Q: What does r²SCAN ΔSCF give for an In atom (with a share of the trapped electrons; neighbours O at 2.05, 2.17, 2.19 and 2.40 Å; nearest metal In at 2.94 Å; 1.55 Å from the defect) at an O vacancy (charge 0; the missing O was bonded to 2 In and 1 Zn; nearest metals In at 1.5 Å, In at 1.9 Å, Zn at 2.1 Å, Zn at 3.6 Å and In at 3.6 Å) in amorphous oxide of In and Zn in the atomic ratio 2:1 (remark: not checked against measurements; a learned potential made the glass; includes a lasting rearrangement of the glass)?
A: The In 3d core-level binding energy shift relative to the In average in the defect-free film is -0.28 eV.

Q: What does r²SCAN ΔSCF give for an In atom (neighbours O at 2.05, 2.06, 2.08, 2.21 and 2.35 Å; nearest metal In at 3.01 Å; 2.61 Å from the defect) at interstitial H (charge +1; as a hydroxyl; nearest metals In at 2.6 Å, In at 2.6 Å, In at 3.0 Å, In at 3.4 Å and In at 3.4 Å) in amorphous oxide of In and Ga in the atomic ratio 1:1 (remark: not checked against measurements; a learned potential made the glass; without the cell's charged background, about 0.2 eV higher per unit of positive charge)?
A: The In 3d core-level binding energy shift relative to the In average in the defect-free film is -0.02 eV.